formula & system & functional & distance between the titanium solute and its closest nickel neighbor [angstrom] & distance between the titanium solute and its closest silicon neighbor [angstrom] & net Bader charge of the Ti solute [e] & Voronoi polyhedral volume of the Ti solute atom [Å³] \\
\hline
Si-site Ti at the (101) twin boundary in NiSi (MnP structure type) & lowest-energy site, one solute atom per 1.01 nm² & r2SCAN meta-GGA & 2.41 & 2.77 & 1.47 & 14.7 \\